Calculated properties

MACE-MPA-0+D3(BJ) (machine-learned potential) predicts that trigonal tellurium (P3_121, no. 152) (remark: doubtful: it relaxed to a cell whose proportions differ from the given one's by over 8%) has a lowest optical phonon at the zone centre (negative if imaginary) of 69.78 cm⁻¹.

DFT-PBE gives TaTiBa2O6 (P4/mmm, no. 123) a volume of 13.6 Å³ per atom.

PW91 gives PtIrW2 (Pmm2, no. 25) a density of states within about 0.2 eV of the Fermi level of 0.498 states/eV per atom and a mean Fermi velocity of 5.194 10⁵ m/s.

PBE+D3(BJ) predicts that titanium(IV) sulfide (TiS2) (P-3m1, no. 164) (+3% biaxial strain parallel to (0001)) (remark: without LO-TO splitting) has a highest zone-center phonon frequency of 354 cm⁻¹.

In the lab, Sn3N4 (Fd-3m) shows a band gap of 1.55 eV (γ, spinel). DFT-r2SCAN predicts that gamma-tin(IV) nitride has a theoretical band gap of 0.93 eV.

B3LYP predicts that AlScIn2O6 (P-6m2, no. 187) has a theoretical smallest direct gap of 4.501 eV.

DFT-r2SCAN gives MnScCa3O6 (C2/c, no. 15) a largest spin moment on one atom of 3.630 μB.

WC predicts that CdV2Sc2Mg (Cmmm, no. 65) ((001)-plane biaxial strain: +2.4%, cell clamped out of plane) has a theoretical band gap of 0.00 eV.